At the r2SCAN0 level, pyrochlore Hf₂Y₂O₇ shows a theoretical direct band gap of 5.94 eV, a crystallographic density Dx of 7.60 g/cm³ and an E_compound − E_competing phases of 34 meV per atom. According to HSE06, cubic ordered Mg₀.₇₅Zn₀.₂₅Te (space group P-43m, cubic) has a HSE06 main Raman peak position in the region above 50 cm⁻¹ of 58 cm^-1, an absolute Raman efficiency of the dominant line above 50 cm⁻¹ at the HSE06 level of 43.2 10⁻⁹ per cm and steradian, a HSE06 Raman efficiency summed over all non-longitudinal modes above 50 cm⁻¹ of 82.6 10⁻⁹ per cm and steradian, a fraction of the total integrated Raman intensity in the strongest peak (HSE06) of 52 % and a HSE06 maximum zone-center phonon frequency without the non-analytical term correction of 275 cm^-1. According to derived from AMSET without the carriers' screening of phonons (r2SCAN's bands fitted to HSE06's, with spin-orbit coupling), and from the phonons' Boltzmann equation (r2SCAN+rVV10), AlSe (space group P63/mmc) has a maximum p-type thermoelectric figure of merit at 600 K (κL scaled from 300 K) of 0.041. At the r2SCAN+rVV10 level, the (11-20) trigonal CdMgSeS surface (space group P3m1, trigonal) shows an ionization potential of 6.1 eV. According to r2SCAN+U+rVV10, tetragonal CoBa₂Ge₂O₇ (space group P-42₁m, tetragonal) has a crystallographic density Dx of 5.07 g/cm³ and an E_compound − E_competing phases of -16 meV per atom. According to r²SCAN, tetragonal Ga₁₁S₁₆ (space group P-4m2, tetragonal) has a spectral width of the transparent region above the lowest plasmon frequency of 1.84 eV, a spectral width of the hyperbolic region of 0.00 eV, a chroma C* of 6, a CIE L* of 54, an a* of -1 and a CIELAB b* of -6. At the HSE06, with r2SCAN's spin-orbit correction level, hexagonal GaScO₃ (space group P6₃cm, hexagonal) shows a theoretical band gap energy Eg of the photodiode material of 4.99 eV. According to PBEsol, Ni2AlP (space group P21/c) has a crystallographic density Dx of 6.02 g/cm³, an E_compound − E_competing phases of 0 meV per atom and a density of states at the Fermi energy of 0.30 per eV per atom.